First-principles data

r2SCAN+rVV10 predicts that C5H10N2O6 (P21) has a bulk modulus of 16 GPa.

r2SCAN shifted to the HSE06 gap + spin-orbit coupling gives Bi3SeBr7 (P3m1) a refractive index at 589 nm (across c) of 3.06 and a refractive index at 589 nm (along c) of 2.80.

r2SCAN+rVV10 predicts that BaBAsS4 (Pnma) has a quadrupole coupling size (B) of 2.35 MHz, a highest NQR line (B) of 1.18 MHz, a field gradient Vzz (As) of -19.1 ×10²¹ V/m², a field gradient's asymmetry (As) of 0.34, a quadrupole coupling size (As) of 143 MHz and a highest NQR line (As) of 73.1 MHz.

r²SCAN predicts that MnSc3C3 (Cmcm) has a field gradient Vzz (Mn) of -6.06 ×10²¹ V/m², a field gradient's asymmetry (Mn) of 0.44, a quadrupole coupling size (Mn) of 48.3 MHz and a highest NQR line (Mn) of 14.0 MHz.

r²SCAN predicts that Pt3PdSb8 (R-3) has a field gradient Vzz (Pd) of -2.92 ×10²¹ V/m², a field gradient's asymmetry (Pd) of 0.00, a quadrupole coupling size (Pd) of 46.7 MHz and a highest NQR line (Pd) of 14.0 MHz.

r2SCAN shifted to the HSE06 gap predicts that CuLuCaSeS2 (Cmcm) has a calculated onset above band gap of 0.75 eV, an onset of direct absorption at 10 per μm of 3.84 eV, a direct absorption at 589 nm of 0.00 per μm and an efficiency of an ideal solar cell 0.5 μm thick by direct absorption of 8.0 %.

r²SCAN gives IrFe4Mo (F-43m) a states at the Fermi level per eV per atom of its element (Mo 4d) of 1.08, a states at the Fermi level per eV per atom of its element (Fe 3d) of 0.61 and a states at the Fermi level per eV per atom of its element (Ir 5d) of 0.73.

HSE06 gives OsBaO4I (C2/m) a calculated least direct gap of 1.73 eV.

r²SCAN gives Ga6RuMg2 (P-3m1) a mean Bader charge (Mg) of 1.60 e, a mean Bader charge (Ru) of -1.60 e and a mean Bader charge (Ga) of -0.27 e.

r2SCAN+rVV10 gives WNb2SeS5 (Cm) a width of hyperbolic range of 0.26 eV and a mean interband ε2 from 800 to 2500 nm of 3.9.

r2SCAN+rVV10 gives Ba2NbS4 (I4/mmm) a states at the Fermi level per eV per atom of its element (Ba 5d) of 0.075, a states at the Fermi level per eV per atom of its element (Nb 4d) of 1.29 and a states at the Fermi level per eV per atom of its element (S 3p) of 0.12.

r2SCAN shifted to the HSE06 gap gives CsIrP2O8 (C2/m) a refractive index at long wavelengths of 2.27, an electronic permittivity of 5.14, a refractive index at 589 nm of 3.00, a birefringence at long wavelengths of 0.511, a birefringence at 589 nm of 2.308 and an onset of direct absorption at 1 per μm of 1.55 eV.